DFT results

Q: What does LDA give for scheelite-type SrZnF4(001) (11.6 Å thick layer)?
A: The EA is 3.64 eV.

Q: What does HSE give for trigonal Cd3HgTe4(11-20) [P3m1, No. 156] (4.6 Å thick layer)?
A: The EA is 3.13 eV.

Task: estimate the LDA result for rhombohedral InAsF6(11-20) [R-3, No. 148] (15.2 Å thick layer).
Answer: EA 4.43 eV

Q: What does r²SCAN give for the (010) surface of CdHg2Se3 [Cc] (6.5 Å film)?
A: The EA is 4.39 eV.